orthorhombic Sr2Pd2Al [Immm] by r2SCAN, from the optical spectrum -> free-carrier plasma frequency ωp 3.86 eV
HgCdTe2 [P-4m2] by r2SCAN+rVV10 -> modulus of rigidity (G) 13 GPa, E-modulus 36 GPa